Simulation summary

With PBEsol, we obtain for monoclinic Bi2FeAlO6 (C2/m) a theoretical density of 7.59 g/cm³.
With r2SCAN+rVV10, we obtain for tetragonal Sc2BeC2 (I4/mmm) a theoretical density of 3.24 g/cm³, an E_coh per atom of 6.06 eV per atom and a N(EF) of 0.316 per eV per atom.
With r2SCAN, we obtain for triclinic Co2MnCrO6(OH)2 (P1) a theoretical density of 5.36 g/cm³, a ΔE vs. competing phases of 39 meV per atom and an E_coh per atom of 4.68 eV per atom.
With PBEsol, we obtain for orthorhombic ScZr2NbCo2 (Fmm2) a theoretical density of 7.18 g/cm³ and a N(EF) of 1.18 per eV per atom.
Calculations on tetragonal Pd5PtCu2 (P4/nmm) with r2SCAN yield a theoretical density of 12.48 g/cm³ and a N(EF) of 1.153 per eV per atom.
With r2SCAN, we obtain for Sr2NiIrO6 (P4/m) a theoretical density of 7.26 g/cm³, a ΔE vs. competing phases of 83 meV per atom, an E_coh per atom of 5.09 eV per atom and a N(EF) of 0.36 per eV per atom.
In the lab, TaCo3 (α, Cu3Au type, Pm-3m) shows a density of 12.25 g/cm³ (X-ray density, metastable phase, X-ray diffraction). With r2SCAN, we obtain for hexagonal TaCo3 (P63/mmc) a theoretical density of 12.54 g/cm³ and a N(EF) of 0.77 per eV per atom.
Calculations on orthorhombic BaZnAl (Pmma) with r2SCAN+rVV10 yield a theoretical density of 4.89 g/cm³, an E_coh per atom of 2.79 eV per atom and a N(EF) of 0.472 per eV per atom.
With r2SCAN+rVV10, we obtain for orthorhombic TlFe2S2 (Cmmm) a theoretical density of 6.59 g/cm³, a ΔE vs. competing phases of 17 meV per atom, an E_coh per atom of 4.14 eV per atom and a N(EF) of 0.16 per eV per atom.
Calculations on NiAs-type TiAs with r2SCAN yield a theoretical density of 5.78 g/cm³, a ΔE vs. competing phases of 7 meV per atom, an E_coh per atom of 4.83 eV per atom and a N(EF) of 0.80 per eV per atom.
Calculations on Ni2ZnB (Cmcm) with r2SCAN yield a theoretical density of 8.12 g/cm³, a ΔE vs. competing phases of 158 meV per atom, an E_coh per atom of 4.37 eV per atom and a N(EF) of 0.49 per eV per atom.
With r2SCAN+U, we obtain for monoclinic VO2F (Cc) a theoretical density of 3.48 g/cm³ and a ΔE vs. competing phases of -6 meV per atom.